Crystal & Space group & Case & Theory & Remark & Phonon-limited resistivity at 373 K (along a) [μΩ cm] & Phonon-limited resistivity at 373 K (along c) [μΩ cm] & Phonon-limited resistivity at 373 K (averaged over directions) [μΩ cm] \\
\hline
6R-CaSi2 & R-3m & - & PBEsol + Boltzmann transport & the same calculation in r2SCAN missed its lab check & 27.2 & 37.5 & 29.9 \\
D022 vanadium trialuminide & - & D022 structure & RPBE + Boltzmann transport & the same calculation in r2SCAN missed its lab check & 53.9 & 32.8 & 44.4 \\